Calculated properties

r²SCAN run on rhombohedral Al3Pd3PtSi (No. 146) finished: volume = 14 Å³ per atom
r²SCAN run on rhombohedral InO2Pb (No. 166) finished: density = 8.84 g/cm³, energy above competing phases = 77 meV/atom, cohesive energy = 4.12 eV/atom, states at Fermi level = 0.10 per eV per atom